{"compound": "YPt5Al2", "space_group": "No. 139", "method": "r2SCAN, from the optical spectrum", "intraband plasma frequency [eV]": 4.14}
{"compound": "LaB2O4Cl", "space_group": "P-1", "method": "r2SCAN+rVV10", "thermal-conductivity-weighted median phonon mean free path at room temperature from r2SCAN BTE calculations [nm]": 6.6, "isotopically pure average lattice thermal conductivity at room temperature (r2SCAN, BTE) [W m⁻¹ K⁻¹]": 4.28, "τ_4ph⁻¹/τ_tot⁻¹ for heat-carrying modes (r2SCAN-BTE, T = 300 K) [%]": 11.0}
{"compound": "Ba5Ga6O14", "space_group": "No. 36", "method": "a fit to the RPA's screening (on r2SCAN's bands)", "inverse screening length [Å⁻¹]": 1.34}
{"compound": "SbAsTe3", "space_group": "No. 12", "method": "an independent-particle absorption spectrum (r2SCAN+rVV10, shifted to G0W0's gap)", "remark": "by direct transitions alone, 0.23 eV above the indirect gap", "photon energy at which the absorption coefficient reaches 1 μm⁻¹ [eV]": 1.00}
{"compound": "CuMnTiS4", "space_group": "No. 74", "method": "r²SCAN", "max. atomic moment [μB]": 3.71, "J_s [T]": 0.37, "abs((N_↑ − N_↓)/(N_↑ + N_↓)) at E_F [%]": 94, "ferromagnetic stabilization energy relative to the lowest competing magnetic order [meV per magnetic atom]": 22}
{"compound": "Sr4Cd2N", "space_group": "No. 141", "method": "r2SCAN, from the Fermi surface", "⟨ω_p⟩ [eV]": 1.44}
{"compound": "RaIn2P2", "space_group": "No. 194", "method": "r2SCAN+rVV10", "bulk modulus [GPa]": 53}
{"compound": "Ba2BiInSe5", "space_group": "No. 36", "method": "HSE06 with spin-orbit coupling where it matters, over all directions", "electron band mass [m_0]": 0.64}
{"compound": "MgV4O10", "space_group": "No. 2", "method": "r2SCAN+U", "bulk modulus [GPa]": 73}
{"compound": "double perovskite Ba2MnMoO6", "method": "HSE06", "calculated bandgap energy [eV]": 2.27}
{"compound": "Cd3Zn2TeSe4", "space_group": "No. 44", "method": "TASK", "calculated bandgap energy [eV]": 1.71}
{"compound": "ordered GeTe0.25S0.75", "space_group": "No. 2", "method": "an optimally tuned hybrid (PBE-based)", "tuned short-range Hartree–Fock exchange fraction [%]": 24.9, "Wannier function spread (tuning orbital) [Å²]": 3.73}
{"compound": "Ta5W11", "space_group": "No. 6", "method": "PBEsol", "E_f [eV atom⁻¹]": -0.09}
{"compound": "wurtz-kesterite Ag2ZnSiS4", "method": "HSE06", "E_f [eV atom⁻¹]": -0.62}
{"compound": "Li2HfO3", "space_group": "No. 15", "method": "r²SCAN", "modulus of elasticity in shear [GPa]": 69, "Young's modulus of elasticity [GPa]": 173}
{"compound": "ordered ZnSe0.25S0.75", "space_group": "No. 160", "method": "phonons at Γ and the response to a field (r2SCAN)", "total (electronic + ionic) dielectric constant passed to AMSET": 8.8, "polar phonon effective energy ħω_eff [meV]": 39}
{"compound": "BaLu2O4", "space_group": "No. 63", "method": "HSE06", "calculated direct band gap [eV]": 4.43}
{"compound": "Ta3Mo3N4", "space_group": "No. 99", "method": "r2SCAN+rVV10", "volume per atom [Å^3/atom]": 11.5}
{"compound": "ordered HgSe0.75S0.25", "space_group": "No. 115", "method": "r2SCAN+rVV10", "remark": "only rough, in a semimetal", "ratio of the second-largest to the largest principal plasma energy": 1}
{"compound": "SrSc2F8", "space_group": "C2/m", "system": "(111) surface", "method": "r²SCAN", "surface formation energy [J/m2]": 0.59}
{"compound": "half-Heusler MgCuSn", "system": "(110) face", "method": "r²SCAN", "WF [eV]": 4.29}
{"compound": "gamma-MoNi3", "system": "(100) face, non-spin-polarized", "method": "r²SCAN", "surface formation energy [J/m2]": 2.50}
{"compound": "orthorhombic BeSiN2", "space_group": "No. 33", "method": "r²SCAN", "ρ_calc [g/cm³]": 3.24, "energy relative to the most stable decomposition products [meV per atom]": -145, "cohesive energy [eV atom⁻¹]": 5.90, "experiment": "density = 3.24 g/cm³ (298 K, X-ray)"}
{"compound": "InAsTe3", "space_group": "No. 11", "method": "r2SCAN+rVV10", "τ_4ph⁻¹/τ_tot⁻¹ for heat-carrying modes (r2SCAN-BTE, T = 300 K) [%]": 6.6}